Computed values

Formula  Space group  Case  Functional  Remark  Result
cadmium manganese sulfide (CdMnS$_2$)  Cm, no. 8  +1% biaxial strain in the (100) plane, other dimensions held  LDA  doubtful  directionally averaged hole effective mass (harmonic mean) 0.909 m_e
Na2LiCu3Ge6  R32  -  r2SCAN  -  heat of formation 0.16 eV/atom
SbNO$_2$Cl$_6$  Cmmm, no. 65  -  HSE06+D3(BJ)  -  theoretical smallest direct gap 1.920 eV
C13P2  R-3m  -  r²SCAN-L  doubtful: it includes the strain energy of another functional's geometry  heat of formation 0.76 eV/atom
silver zinc niobium oxide (AgZnNbO$_4$)  I$\bar{4}$, no. 82  -0.75% biaxial strain in the (001) plane  HSE06  -  average volume per atom 16.8 Å3/atom
rubidium titanium hydride (Rb$_2$TiH$_5$)  P4/mmm, no. 123  -  PBEsol  -  heat of formation -0.13 eV/atom
lithium iron iodide (LiFeI$_4$)  P2/m, no. 10  -  LDA  -  DOS near E$_F$ (about ±0.2 eV) 0.945 states/eV per atom; DOS spin polarization near E$_F$ -29.25 %; maximum site-projected spin moment 3.282 Bohr magnetons
Sc$_6$AsN$_5$  P31m, no. 157  +1% biaxial strain in the (0001) plane, other dimensions held  HSE06  -  theoretical smallest direct gap 2.748 eV; ΔE vs. the undeformed cell 2.981 meV/atom; average of the two in-plane principal stresses (tension taken as positive) 2.949 GPa
RhCu$_2$Al$_4$ intermetallic  Cmmm, no. 65  +2% biaxial strain in the (001) plane  r2SCAN  -  lattice parameter a 6.200 Å; b-axis lattice constant 8.255 Å; cell parameter along the c axis 3.992 Å; density 5.492 g/cc; mean nearest-neighbour (NN) spacing 2.549 Å; minimum distance from Cu to its nearest neighbors 2.529 Å
MgCd2ZnTe4  P-42m  -  AM05  -  min. optical phonon freq. at Γ (imag. as negative) 34.99 cm^-1
Fe3B2  P4/mbm  -  PET-OMat-S (machine-learned potential)  -  min. optical phonon freq. at Γ (imag. as negative) 164.0 cm^-1
magnesium copper palladium germanide (Mg$_4$CuPdGe$_2$)  P$\bar{6}$m2, no. 187  -  r2SCAN  -  density 4.844 g/cc; mean nearest-neighbour (NN) spacing 2.685 Å; lattice parameter a 4.333 Å; cell parameter along the c axis 8.695 Å; average distance from the Cu site to its 11 nearest neighbors 2.793 Å